Simulation summary

gas-phase reaction SiF3(OEt) → SiF3 + OEt | a collision-limit estimate on PBE0-D3(BJ) (remark: not checked against measurements) | log10 of an upper bound on the high-pressure rate constant in s⁻¹ at 200 °C -34.9 | log10 of an upper bound on the high-pressure rate constant in s⁻¹ at 300 °C -25.3 | log10 of an upper bound on the high-pressure rate constant in s⁻¹ at 400 °C -18.6
gas-phase reaction SbH2(SiH3) → SbH2 + SiH3 | a collision-limit estimate on PBE0-D3(BJ) (remark: not checked against measurements) | log10 of an upper bound on the high-pressure rate constant in s⁻¹ at 200 °C -9.1 | log10 of an upper bound on the high-pressure rate constant in s⁻¹ at 300 °C -4.5 | log10 of an upper bound on the high-pressure rate constant in s⁻¹ at 400 °C -1.3
gas-phase reaction BCl(OiPr)2 → B(OiPr)2 + Cl | a collision-limit estimate on r2SCAN-D4//PBE0-D3(BJ) (remark: not checked against measurements) | log10 of an upper bound on the high-pressure rate constant in s⁻¹ at 200 °C -38.0 | log10 of an upper bound on the high-pressure rate constant in s⁻¹ at 300 °C -28.3 | log10 of an upper bound on the high-pressure rate constant in s⁻¹ at 400 °C -21.5
the gas-phase reaction InMe2F → InMeF + Me | a collision-limit estimate on PBE0-D3(BJ) (remark: not checked against measurements) | log10 of an upper bound on the high-pressure rate constant in s⁻¹ at 200 °C -9.7 | log10 of an upper bound on the high-pressure rate constant in s⁻¹ at 300 °C -4.8 | log10 of an upper bound on the high-pressure rate constant in s⁻¹ at 400 °C -1.4
the gas-phase reaction [InH2F]2 → 2 InH2F | a collision-limit estimate on ωB97M(2)//PBE0-D3(BJ) (remark: not checked against measurements) | log10 of an upper bound on the high-pressure rate constant in s⁻¹ at 200 °C -3.2 | log10 of an upper bound on the high-pressure rate constant in s⁻¹ at 300 °C 0.5 | log10 of an upper bound on the high-pressure rate constant in s⁻¹ at 400 °C 3.1
gas-phase reaction NbF5(OMe2) → NbF5 + Me2O | a collision-limit estimate on PBE0-D3(BJ) (remark: not checked against measurements) | log10 of an upper bound on the high-pressure rate constant in s⁻¹ at 200 °C 8.4 | log10 of an upper bound on the high-pressure rate constant in s⁻¹ at 300 °C 10.0 | log10 of an upper bound on the high-pressure rate constant in s⁻¹ at 400 °C 11.1
gas-phase reaction CoCp(chd) → CoCp + chd, chd: 1,3-cyclohexadiene | a collision-limit estimate on PBE0-D3(BJ) (remark: not checked against measurements) | log10 of an upper bound on the high-pressure rate constant in s⁻¹ at 200 °C -5.7 | log10 of an upper bound on the high-pressure rate constant in s⁻¹ at 300 °C -1.2 | log10 of an upper bound on the high-pressure rate constant in s⁻¹ at 400 °C 1.9
gas-phase reaction [GaHMe2]2 → 2 GaHMe2 | a collision-limit estimate on r2SCAN-D4//PBE0-D3(BJ) (remark: not checked against measurements) | log10 of an upper bound on the high-pressure rate constant in s⁻¹ at 200 °C 7.2 | log10 of an upper bound on the high-pressure rate constant in s⁻¹ at 300 °C 9.3 | log10 of an upper bound on the high-pressure rate constant in s⁻¹ at 400 °C 10.7
gas-phase reaction ZnCl2(C2H4) → ZnCl2 + C2H4 | a collision-limit estimate on ωB97M(2)//PBE0-D3(BJ) (remark: not checked against measurements; a ligand is only loosely held; at the collision or kT/h limit) | log10 of an upper bound on the high-pressure rate constant in s⁻¹ at 300 °C 13.1 | log10 of an upper bound on the high-pressure rate constant in s⁻¹ at 400 °C 13.1
gas-phase reaction ZnMeBr → ZnBr + Me | a collision-limit estimate on PBE0-D3(BJ) (remark: not checked against measurements) | log10 of an upper bound on the high-pressure rate constant in s⁻¹ at 200 °C -15.0 | log10 of an upper bound on the high-pressure rate constant in s⁻¹ at 300 °C -9.2 | log10 of an upper bound on the high-pressure rate constant in s⁻¹ at 400 °C -5.2
the gas-phase reaction GeCl(NH2)3 → Ge(NH2)3 + Cl | a collision-limit estimate on CCSD(T)//PBE0-D3(BJ) (remark: not checked against measurements) | log10 of an upper bound on the high-pressure rate constant in s⁻¹ at 200 °C -28.8 | log10 of an upper bound on the high-pressure rate constant in s⁻¹ at 300 °C -20.8 | log10 of an upper bound on the high-pressure rate constant in s⁻¹ at 400 °C -15.2
gas-phase reaction GeH3(OH) → GeH3 + OH | a collision-limit estimate on CCSD(T)//PBE0-D3(BJ) (remark: not checked against measurements) | log10 of an upper bound on the high-pressure rate constant in s⁻¹ at 200 °C -28.6 | log10 of an upper bound on the high-pressure rate constant in s⁻¹ at 300 °C -20.6 | log10 of an upper bound on the high-pressure rate constant in s⁻¹ at 400 °C -15.0